DFT results

Compound, Symmetry, Theory, Vzz(Cu) [×10²¹ V/m²], Vzz(O) [×10²¹ V/m²], Oxygen electric field gradient (EFG) asymmetry parameter, abs(CQ) for O [MHz], Highest pure quadrupole resonance frequency of oxygen [MHz]
CuPd2O4, Fd-3m, r²SCAN+U, 0.00, -1.97, 0.00, 1.22, 0.366